DFT results

Q: What does the relaxation of a second structure type (r²SCAN+rVV10) give for MgTe (space group P4/nmm, No. 129)?
A: The Eg(rock salt) − Eg(starting phase) at the DFT level is -1.36 eV and the volume difference of the rock-salt polymorph relative to the original structure is -17.2 %.

Task: estimate the the relaxation of a second structure type (r²SCAN+rVV10) result for zinc blende PdH.
Answer: Eg(rock salt) − Eg(starting phase) at the DFT level 0.00 eV and volume difference of the rock-salt polymorph relative to the original structure -7.3 %

Task: estimate the the relaxation of a second structure type (r²SCAN) result for zinc blende AgBr.
Answer: Eg(rock salt) − Eg(starting phase) at the DFT level -0.24 eV and volume difference of the rock-salt polymorph relative to the original structure -20.5 %